First-principles data

According to DFT-r2SCAN, a neutral Co-site vacancy (site 2 of 2) in CoMg [Fd-3m] (24-atom supercell) has a density of electronic states g(E) within roughly 0.4 eV on either side of the Fermi level of 0.637 states/eV per atom, a spin polarization near the Fermi level of -44.94 %, a net spin magnetic moment per cell of 17.73 μB and a maximum local spin moment of 1.945 μB.

According to LDA+U, a neutral O-site vacancy in Cu6YO8 [Fm-3m] (60-atom supercell) has a density of electronic states g(E) within roughly 0.4 eV on either side of the Fermi level of 0.441 states/eV per atom.

According to DFT-PBEsol, Li replacing Zn in Bi2Zn2Ba [P-3m1] (1 of 12 replaced) has a density of electronic states g(E) within roughly 0.4 eV on either side of the Fermi level of 0.234 states/eV per atom.

According to DFT (LDA), As replacing Se (next to 3 Cu and 1 Si) in Cu2SiSe3 [Imm2] (1 of 15 replaced) has a density of electronic states g(E) within roughly 0.4 eV on either side of the Fermi level of 0.208 states/eV per atom.

At the DFT-HSE06 level, a neutral Nb vacancy (site 1 of 2) in Hf2TaNb3C6 [P-3m1] (36-atom cell) shows a density of electronic states g(E) within roughly 0.4 eV on either side of the Fermi level of 0.215 states/eV per atom.

At the DFT-PBEsol level, F substituting for O in Y3O [R-3c] (1 in 8) shows a density of electronic states g(E) within roughly 0.4 eV on either side of the Fermi level of 1.067 states/eV per atom.

At the SCAN+rVV10 level, a neutral vanadium-on-Fe antisite in FeMoV6 [Pm-3] (32-atom supercell) shows a density of electronic states g(E) within roughly 0.4 eV on either side of the Fermi level of 1.094 states/eV per atom.

At the DFT-HSE06 level, Bi replacing Si (4-fold site) in Cu4MgCa2Si3 [P-4m2] (1 of 12 replaced) shows a density of electronic states g(E) within roughly 0.4 eV on either side of the Fermi level of 0.319 states/eV per atom.

According to DFT-r2SCAN, a neutral Cu interstitial in CuNiIrS4 [Imma] (28-atom cell) has a density of electronic states g(E) within roughly 0.4 eV on either side of the Fermi level of 0.415 states/eV per atom.

According to DFT-r2SCAN, Ni2LaPN [Cmcm] has a density of electronic states g(E) within roughly 0.4 eV on either side of the Fermi level of 0.620 states/eV per atom.

At the optB88-vdW level, Al4Nb2Y [I4/mmm] (remark: doubtful: the average over energy may be far from the value at the Fermi level itself, and can even change the other way) shows a density of electronic states g(E) within roughly 0.4 eV on either side of the Fermi level of 0.615 states/eV per atom.

At the DFT-PBEsol level, NiLaP [P63/mmc] shows a density of electronic states g(E) within roughly 0.4 eV on either side of the Fermi level of 0.587 states/eV per atom.

At the r²SCAN+rVV10 level, In9Co2Ca [P6/mmm] shows a density of electronic states g(E) within roughly 0.4 eV on either side of the Fermi level of 0.302 states/eV per atom.

At the r²SCAN+rVV10 level, Co replacing Pt (4-fold site) in Pt3MnSr2Si4 [C222] (1 of 9 replaced) shows a density of electronic states g(E) within roughly 0.4 eV on either side of the Fermi level of 0.472 states/eV per atom, a spin polarization near the Fermi level of -7.58 %, a net spin magnetic moment per cell of 11.35 μB and a maximum local spin moment of 3.635 μB.

According to DFT (LDA), a neutral Si-site vacancy (next to 6 Cu and 3 Mg) in CuMgSi [P31m] (27-atom supercell) has a density of electronic states g(E) within roughly 0.4 eV on either side of the Fermi level of 0.349 states/eV per atom.

According to r²SCAN+D3(BJ), As substituting for Se (site 2 of 4) in NbMo3Se8 [P-6m2] (1 in 24) has a density of electronic states g(E) within roughly 0.4 eV on either side of the Fermi level of 0.333 states/eV per atom.

According to DFT-r2SCAN, Ag substituting for Pd (next to 2 Mn, 2 Ni and 8 Pd) in MnPd6Ni [P4/mmm] (1 in 24) has a density of electronic states g(E) within roughly 0.4 eV on either side of the Fermi level of 0.834 states/eV per atom, a spin polarization near the Fermi level of -36.59 %, a net spin magnetic moment per cell of 27.77 μB and a maximum local spin moment of 4.261 μB.

According to DFT-PBEsol, Zr3Te [P4/mmm] has a density of electronic states g(E) within roughly 0.4 eV on either side of the Fermi level of 0.918 states/eV per atom.

According to optB88-vdW, Y substituting for Ta (site 1 of 2) in 6R-TaSe2 [R3m] (1 in 8) (remark: doubtful: the cells may differ in a second way, such as a distortion that only some of them made, so their differences needn't come from the stated change) has a density of electronic states g(E) within roughly 0.4 eV on either side of the Fermi level of 0.468 states/eV per atom.

At the r²SCAN+SOC level, a neutral Bi-on-Zr antisite (4-fold site) in Zr6SnBi2 [P31m] (27-atom cell) shows a density of electronic states g(E) within roughly 0.4 eV on either side of the Fermi level of 0.603 states/eV per atom.

According to r²SCAN+SOC, AlPd2Nb [P4/mmm] has a density of electronic states g(E) within roughly 0.4 eV on either side of the Fermi level of 0.585 states/eV per atom.

At the HSE06+D3(BJ) level, a neutral Sn-on-Hf antisite (site 2 of 2) in SnZrHf2Se8 [P2/m] (24-atom supercell) shows a density of electronic states g(E) within roughly 0.4 eV on either side of the Fermi level of 0.143 states/eV per atom.

According to DFT (LDA), Sn replacing Tl in TlY3 [R-3m] (+0.75% (111) epitaxial strain, dopant fraction 1/9) has a density of electronic states g(E) within roughly 0.4 eV on either side of the Fermi level of 1.216 states/eV per atom.

According to GFN1-xTB (tight binding), Ge3Si4C3 [Cm] has a density of electronic states g(E) within roughly 0.4 eV on either side of the Fermi level of 0.210 states/eV per atom.